compound	case	functional	remark	result
gaseous Zr(NMe2)3	name: tris(dimethylamido)zirconium	binary-encounter-Bethe (BEB) theory on G0W0 levels//ωB97X-D3(BJ)	not checked against measurements	total electron impact ionisation cross-section at 8 eV 0.882 Å²; total electron impact ionisation cross-section at 10 eV 2.39 Å²; total electron impact ionisation cross-section at 12 eV 4.16 Å²; total electron impact ionisation cross-section at 15 eV 7.38 Å²; total electron impact ionisation cross-section at 20 eV 14.4 Å²; total electron impact ionisation cross-section at 30 eV 24.0 Å²
gaseous Rh(allyl)(CO)2	name: (allyl)dicarbonylrhodium	binary-encounter-Bethe (BEB) theory on Hartree-Fock orbitals with an ωB97M-V threshold	not checked against measurements	total electron impact ionisation cross-section at 8 eV 0.00319 Å²; total electron impact ionisation cross-section at 10 eV 0.353 Å²; total electron impact ionisation cross-section at 12 eV 1.15 Å²; total electron impact ionisation cross-section at 15 eV 2.72 Å²; total electron impact ionisation cross-section at 20 eV 5.84 Å²